First-principles data

## a-In-Ga-O (cation ratio In:Ga = 1:5), Ga atom (bonded to 5 O; 3.06 Å from the defect) at an O vacancy holding one H (charge +1; as H on metal; the missing O was bonded to 1 In and 2 Ga; nearest metals Ga at 2.0 Å, In at 2.1 Å, Ga at 3.0 Å, Ga at 3.1 Å and Ga at 3.6 Å)
r2SCAN results
remark: such values missed their lab check; a learned potential made the glass
⁷¹Ga NMR quadrupolar coupling parameter C_Q: -22.4 MHz
quadrupolar asymmetry parameter η_Q: 0.65

## amorphous In-Ga-Zn oxide (In:Ga:Zn = 4:1:1), Ga atom (bonded to 4 O; to 5 O without the defect; 2.64 Å from the defect) at interstitial H (charge +1; as a hydroxyl; nearest metals Ga at 2.3 Å, Ga at 2.6 Å, In at 2.7 Å, Zn at 3.2 Å and In at 3.2 Å)
LAK on r2SCAN geometries results
remark: such values missed their lab check; a learned potential made the glass
⁷¹Ga NMR quadrupolar coupling parameter C_Q: 17.4 MHz